methylated amorphous SiO2 (a model of SiOCH), with 2.8 Si-CH3 and 1.4 OH per nm², reaction OH* + EtSH → SEt* + H2O (EtSH = ethanethiol), 1.45 nm² cell, gas at 10 Pa / transition-state theory on optB88-vdW//r2SCAN+rVV10 (remark: r2SCAN+rVV10 missed its lab check on sticking probabilities; one patch of a glass that a learned potential made; the slab may have a lower form; with estimated vibrations) / log10 of the site-normalised net rate (s⁻¹) at 150 °C, parallel reactions not considered: -12.1 / log10 of the site-normalised net rate (s⁻¹) at 250 °C, parallel reactions not considered: -9.9 / log10 of the site-normalised net rate (s⁻¹) at 350 °C, parallel reactions not considered: -8.3 / log10 of the site-normalised net rate (s⁻¹) at 450 °C, parallel reactions not considered: -7.2